Within learned potential, on a structure that it relaxed and DFT didn't, nickel(III) oxide (01-12) (space group R-3c) (slab: large) is found to have a COOH adsorption energy from a machine learning potential (structure relaxed with that potential, not DFT) of -2.57 eV, a HCOO adsorption energy from a machine learning potential (structure relaxed with that potential, not DFT) of -0.33 eV and an E_ads(COOH) − E_ads(HCOO) (MLIP energies, MLIP-relaxed geometry, no DFT relaxation) of -2.245 eV.

Within learned potential, on a structure that it relaxed and DFT didn't, intermetallic Fe4Al3 (001) (space group I4/mmm) (slab: large) is found to have a COOH adsorption energy from a machine learning potential (structure relaxed with that potential, not DFT) of -1.41 eV, a HCOO adsorption energy from a machine learning potential (structure relaxed with that potential, not DFT) of -2.89 eV and an E_ads(COOH) − E_ads(HCOO) (MLIP energies, MLIP-relaxed geometry, no DFT relaxation) of 1.484 eV.